First-principles data

| Crystal | Case | Theory | Remark | Result |
|---|---|---|---|---|
| layered hexagonal (held flat) GaN with Ca on 4.17% of the cation sites and Zr on 4.17% of the cation sites | stress-free, one quasi-random Ga44Ca2Zr2N48 cell | HSE06 on r2SCAN+rVV10 geometries | this method missed its lab check | calculated band gap (counting any defect levels) 2.61 eV |
| InGaZnO4 in a low-density amorphous state at 4.75 g/cm³ | O atom (bonded to 1 In and 2 Ga at 1.83 to 2.22 Å), quenched, defect-free, sample ID 7 | r²SCAN | such values missed their lab check; a learned potential made the glass | electric quadrupole coupling constant C_Q of the O-17 nucleus 3.81 MHz; asymmetry parameter of the nuclear quadrupole interaction 0.63 |